{"compound": "MgZn5Se2Te4", "space_group": "P3m1", "system": "+0.75% uniaxial strain along [1-100]", "method": "PET-OMat-S (machine-learned potential)", "mean atomic volume [Å^3/atom]": 28}